Calculated properties

rev-vdW-DF2 run on SrCaP4O8 [Cm] finished: onset energy of strong light absorption (abs. coeff. 10/μm) = 3.513 eV, reflectance at 589 nm = 12.58 %, refractive index n (λ = 589 nm) = 2.099, k at 589 nm = 0.000, refractive index n (λ = 193 nm) = 2.049, k at 193 nm = 1.178
HSE06 run on AgCaSb [Pnma], +1% biaxial strain parallel to (001) finished: onset energy of strong light absorption (abs. coeff. 10/μm) = 1.832 eV, reflectance at 589 nm = 40.34 %, refractive index n (λ = 589 nm) = 4.323, k at 589 nm = 0.804, refractive index n (λ = 193 nm) = 1.157, k at 193 nm = 1.752
Hartree-Fock run on PdLu₂BaO₅ [P4/mbm], with the lattice vectors of BaLa₂PdO₅ finished: onset energy of strong light absorption (abs. coeff. 10/μm) = 13.72 eV, reflectance at 589 nm = 5.929 %, refractive index n (λ = 589 nm) = 1.644, k at 589 nm = 0.000, refractive index n (λ = 193 nm) = 1.697, k at 193 nm = 0.000
rev-vdW-DF2 run on AuS₂Cl [C222₁], -0.5% uniaxial strain parallel to [100] finished: onset energy of strong light absorption (abs. coeff. 10/μm) = 1.302 eV, reflectance at 589 nm = 48.78 %, refractive index n (λ = 589 nm) = 2.723, k at 589 nm = 2.721, refractive index n (λ = 193 nm) = 2.019, k at 193 nm = 1.372
PBEsol run on ScCsSe₂ [Immm], at 8 gigapascals finished: onset energy of strong light absorption (abs. coeff. 10/μm) = 2.012 eV, reflectance at 589 nm = 27.12 %, refractive index n (λ = 589 nm) = 3.061, k at 589 nm = 0.555, refractive index n (λ = 193 nm) = 1.950, k at 193 nm = 1.262
PBEsol run on tetragonal Ti₃Bi₄O₁₂, at 7.5 gigapascals finished: onset energy of strong light absorption (abs. coeff. 10/μm) = 3.186 eV, reflectance at 589 nm = 26.20 %, refractive index n (λ = 589 nm) = 3.097, k at 589 nm = 0.000, refractive index n (λ = 193 nm) = 2.550, k at 193 nm = 2.186 [experiment: Ti3Bi4O12 (phase not stated) at ambient pressure: refractive index = 2.59 (single crystal)]
r2SCAN run on Sn₂Al₂AgLiSe₈ [Imm2], uniaxial [001] strain of +1.5%, laterally clamped finished: onset energy of strong light absorption (abs. coeff. 10/μm) = 2.558 eV, reflectance at 589 nm = 25.32 %, refractive index n (λ = 589 nm) = 2.981, k at 589 nm = 0.342, refractive index n (λ = 193 nm) = 1.890, k at 193 nm = 2.260
LAK run on K2Au2HfTe4 [C222] finished: onset energy of strong light absorption (abs. coeff. 10/μm) = 1.772 eV, reflectance at 589 nm = 36.11 %, refractive index n (λ = 589 nm) = 3.625, k at 589 nm = 1.142, refractive index n (λ = 193 nm) = 1.678, k at 193 nm = 1.769
MN12-SX run on PbSrK₂Si₂O₇ [P3], with the lattice vectors of K₂SrPbGe₂O₇ finished: onset energy of strong light absorption (abs. coeff. 10/μm) = 4.902 eV, reflectance at 589 nm = 7.001 %, refractive index n (λ = 589 nm) = 1.720, k at 589 nm = 0.000, refractive index n (λ = 193 nm) = 1.911, k at 193 nm = 0.618
B3LYP run on Mg2Ge5ZnO8 [P4mm], at 2 GPa finished: onset energy of strong light absorption (abs. coeff. 10/μm) = 4.183 eV, reflectance at 589 nm = 15.73 %, refractive index n (λ = 589 nm) = 2.315, k at 589 nm = 0.000, refractive index n (λ = 193 nm) = 2.480, k at 193 nm = 1.354
B3PW91 run on SiNH6F [R3m], at 1 GPa finished: onset energy of strong light absorption (abs. coeff. 10/μm) = 8.543 eV, reflectance at 589 nm = 4.361 %, refractive index n (λ = 589 nm) = 1.528, k at 589 nm = 0.000, refractive index n (λ = 193 nm) = 1.686, k at 193 nm = 0.000
HSE06 run on ilmenite-type ZnGeO3 [R-3], -0.75% biaxial strain in the (11-20) plane finished: onset energy of strong light absorption (abs. coeff. 10/μm) = 5.675 eV, reflectance at 589 nm = 9.657 %, refractive index n (λ = 589 nm) = 1.902, k at 589 nm = 0.000, refractive index n (λ = 193 nm) = 2.171, k at 193 nm = 0.242
CAM-B3LYP run on PbMg₂O₄ [C2/m] finished: onset energy of strong light absorption (abs. coeff. 10/μm) = 6.133 eV, reflectance at 589 nm = 7.887 %, refractive index n (λ = 589 nm) = 1.781, k at 589 nm = 0.000, refractive index n (λ = 193 nm) = 2.180, k at 193 nm = 0.255
M05-2X run on ZrCaO₃ [Amm2] finished: onset energy of strong light absorption (abs. coeff. 10/μm) = 9.131 eV, reflectance at 589 nm = 8.201 %, refractive index n (λ = 589 nm) = 1.803, k at 589 nm = 0.000, refractive index n (λ = 193 nm) = 1.988, k at 193 nm = 0.000 [experiment: ZrCaO3 (orthorhombic perovskite, Pnma): refractive index = 2.06 (at 589 nm, greatest principal value)]
HSE12 run on InCd₂NaS₄ [Cm] finished: onset energy of strong light absorption (abs. coeff. 10/μm) = 3.944 eV, reflectance at 589 nm = 14.58 %, refractive index n (λ = 589 nm) = 2.236, k at 589 nm = 0.000, refractive index n (λ = 193 nm) = 2.312, k at 193 nm = 1.087
r2SCAN run on CuSr₂P₂O₈ [C2/m] finished: onset energy of strong light absorption (abs. coeff. 10/μm) = 6.849 eV, reflectance at 589 nm = 8.355 %, refractive index n (λ = 589 nm) = 1.813, k at 589 nm = 0.003, refractive index n (λ = 193 nm) = 1.879, k at 193 nm = 0.031